DFT results

Formula	Space group	Method	Remark	Total-energy difference E − E_Amm2 [meV atom⁻¹]
tetragonal barium titanate	P4mm, no. 99	TPSS	doubtful: it includes the strain energy of another functional's geometry	-0.44